Simulation summary

crystal; case; functional; remark; E_seg relative to the most stable site in bulk Mo, averaged per solute atom (negative if bound) [eV]
O at the asymmetric 33.6° grain boundary (-2 -13 5)/(-3 -3 2) (Σ33) in bcc Mo; lowest arrangement found, 5.73 solute atoms per nm²; RPBE; "not checked against measurements; a lower structure may exist"; -2.66